MoO$_{2}$Br$_{2}$* on the Si-terminated hexagonal MoSi$_{2}$(10$\bar{1}$1) surface by RPBE//rev-vdW-DF2 (remark: the same calculation in rev-vdW-DF2 missed its lab check) -> adsorption energy E$_{ads}$ (negative = bound) -1.60 eV, formation energy ΔE$_{f}$ with respect to solid molybdenum and gaseous HBr, H$_{2}$O and H$_{2}$ -2.48 eV
melt-quenched amorphous InGaZnO$_{4}$ (quench rate 270 K/ps), O atom (of a hydroxyl; neighbours Ga at 2.00 Å (which has 4 O), Zn at 2.04 Å (4 O), Zn at 2.10 Å (4 O); H at 0.983 Å; 0.98 Å from the defect) at interstitial H (charge +1; as a hydroxyl; nearest metals Ga at 2.4 Å, Zn at 2.4 Å, Zn at 2.6 Å, Zn at 2.9 Å and Zn at 3.2 Å) by LAK on r²SCAN geometries (remark: such values missed their lab check; a learned potential made the glass; the sign means little, as η is near 1) -> ¹⁷O quadrupolar coupling constant C_Q -5.81 MHz, EFG tensor asymmetry 0.80
aqueous conversion of [Mn(C4H4O6)(H2O)3] (octahedral, sextet, ligand bound by 1 alcohol OH and 2 carboxyl O, protonated at alcohol O and coordinated alcohol O) to [Mn(C4H4O6)(H2O)5] (octahedral, sextet, ligand bound by 1 carboxyl O, protonated at alcohol O ×2), balanced by liquid water; ligand, in any protonation state: L-tartrate by LC-ωPBE-D3(BJ)/SMD//B3LYP-D4 with no outer waters (remark: not checked against measurements) -> standard Gibbs energy change at 25 °C 25.7 kJ mol⁻¹
Cu2O(100) with 5.6 bridging OH per nm² (a model of copper's native oxide), reaction Ru(EtCp)2 → C14H17Ru* + H* (by C-H scission; Ru(EtCp)2 = bis(ethylcyclopentadienyl)ruthenium) at a full inhibitor layer of aniline (bound by aniline + OH* → C6H6N* + H2O; 4.2 per nm²), 1.43 nm² cell by HSE06-D3(BJ)//r²SCAN+rVV10 (remark: not checked against measurements; a surface atom is drawn up, over an unknown barrier; from a constrained structure, not a true saddle) -> apparent barrier (transition state vs. separated reactants) 3.17 eV, activation energy from the adsorbed state 3.91 eV, transition-state energy difference between the inhibited and uninhibited surfaces (inhibited − uninhibited, each at its best site) 2.73 eV
formation of O$_{2}$* and O* from O$_{3}$* on the Ru(0001) slab with EtCp preadsorbed at a surface density of 1.3 nm⁻², supercell area of 1.59 nm² by r²SCAN+rVV10//rev-vdW-DF2 (remark: the same calculation in rev-vdW-DF2 missed its lab check on clean surfaces' barriers; no saddle, as the path falls straight to the products; a reactant or product has no intact minimum; further bonds break past the saddle) -> E$_{max}$(proposed path) − E(gas-phase reactant) -4.03 eV
silicon (100)-(2×1) with a single bromine on each dimer atom, etch step (*Si)2(*SiBr)SiBr → the surface without it + SiBr2(g) (SiBr2 leaving, with its neighbour's Br), 1.18 nm² supercell by rev-vdW-DF2//r²SCAN+rVV10 (remark: r2SCAN+rVV10 missed its lab check on desorption; for the first to leave a perfect terrace; other bonds change too) -> overall reaction energy to the desorbed products 4.82 eV
monoclinic HfO2 (P21/c), Cu on Hf's site by G0W0 from r²SCAN + r²SCAN relaxation energies (remark: less sure for a partly filled d or f shell; a charge may not be stable; the carriers may be the host's own; the host's gap may be too narrow; not converged with the cell's size; not checked against measurements) -> (+3/+2) level relative to the valence band maximum 0.06 eV
hydroxylated ZrO$_{2}$($\bar{1}$11) in the monoclinic phase, with 4.5 bridging OH/nm², reaction O-H* + SiMe2(NMe2)2 → O-SiMe2(NMe2)* + HNMe2 (SiMe2(NMe2)2 = bis(dimethylamino)dimethylsilane), surface cell area 1.33 nm² by rev-vdW-DF2//r²SCAN+rVV10 (remark: not checked against measurements) -> reaction energy to the adsorbed products, relative to the separated reactants -1.73 eV, ΔE$_{rxn}$ (separated reactants → separated products) -1.38 eV, energy cost of desorbing the volatile by-product 0.35 eV
4H-SiC (P6$_{3}$mc), point defect $\mathrm{Si_{i}}$, 4H polytype, charge +3, spin 1/2, about C3v symmetry, nucleus: C with 4 Si at 1.89 to 1.91 Å, 2.68 Å from the atom with the most spin, mean of 3 alike by DD-PBE0 on HSE06 geometries (remark: this charge is never the stable one) -> A$_{iso}$(¹³C) 19.6 MHz, axial component b of the carbon-13 hyperfine tensor (A∥ = a + 2b) 3.91 MHz, Voronoi atomic spin population ρ 0.043 electrons
Mg at the coincidence-site interface formed by joining Cu(111) to Ru(0001), solute coverage 1 atom per 0.72 nm², 13:12 coincidence cell, 16.1° rotation, Ru strained -2.7% and -2.7% by GGA-PBEsol (remark: not checked against measurements; an idealized interface, with no sites tried inside the Ru) -> solute segregation energy to the lowest-energy site from a substitutional site in bulk Cu (negative if bound) -0.18 eV
TiN(100) (clean surface), MoOCl4 adsorbed on a full inhibitor layer of butanethiol (bound by BuSH → C4H9S* + ½ H2; 5.6 per nm²), less one molecule per cell,, surface cell area 1.78 nm² by transition-state theory on rev-vdW-DF2//r²SCAN+rVV10 (remark: not checked against measurements; it binds more strongly between the inhibitors; rates may be too high at low temperature; the adsorbed precursor is ionized, so this holds only at about one per cell; the reference layer relaxed to a lower form; with estimated vibrations) -> Arrhenius E$_{a}$ for molecular desorption at 400 °C 0.94 eV, log10[k$_{des}$,mol (s⁻¹)] at 250 °C 7.5, log10[k$_{des}$,mol (s⁻¹)] at 400 °C 9.6, log10[k$_{des}$,mol (s⁻¹)] at 550 °C 10.8
Br(ad) layer on Sc/Si-terminated ScSi(010) (cell edges c < a < b), supercell area of 1.16 nm² by harmonic free energies on rev-vdW-DF2 (remark: not checked against measurements; rough, and ignores reactions) -> equilibrium adlayer density at 200 °C in 10 Pa Br$_{2}$ 6.9 per nm², equilibrium adlayer density at 300 °C in 10 Pa Br$_{2}$ 6.9 per nm², equilibrium adlayer density at 400 °C in 10 Pa Br$_{2}$ 6.9 per nm²